{"compound": "Cl on S's site in free-standing monolayer GaS", "method": "dielectric-dependent range-separated hybrid r2SCAN", "remark": "such values missed their lab check", "ε(0/1+) − Ev [eV]": 2.67, "Ec − ε(0/1+) [eV]": 1.63, "absolute (+1/0) transition level (vacuum level = 0) [eV]": -4.67, "ε(1−/0) − Ev [eV]": 3.00, "Ec − ε(1−/0) [eV]": 1.30, "absolute (0/-1) transition level (vacuum level = 0) [eV]": -4.34}
{"compound": "H(ads) on Mo(110) predosed with Cl to 8.9 atoms per nm²", "system": "simulation cell of 1.12 nm² in the surface plane", "method": "rev-vdW-DF2", "remark": "the layer rearranges into a higher form than its reference, and a lower one may exist", "net QTAIM charge on the adsorbate [e]": -0.40, "adsorption-induced work function change [eV]": -0.02, "highest harmonic wavenumber of the adsorbate [1/cm]": 1298}
{"compound": "C", "space_group": "Fd-3m", "system": "interstitial H (H_i), zero net charge, N↑ − N↓ = 1", "method": "DFT-PBEsol", "remark": "from a small supercell, whose images affect the defect strongly", "on-site IFC of H (softest axis) [eV/Å²]": 3.4, "intermediate principal on-site spring constant k_mid of hydrogen [eV/Å²]": 3.4, "largest eigenvalue of the on-site force-constant matrix of H [eV/Å²]": 28.4}
{"compound": "diamond cubic Si", "space_group": "Fd-3m", "system": "substitutional Pt impurity (Pt_Si), charge +1, spin 1/2, about C3v symmetry, nucleus: Si with 4 Si at 2.36 Å, 9.81 Å from the atom with the most spin, mean of 3 alike", "method": "PBEsol on HSE06 geometries", "N↑ − N↓ in the atom's Voronoi cell [electrons]": 0.009}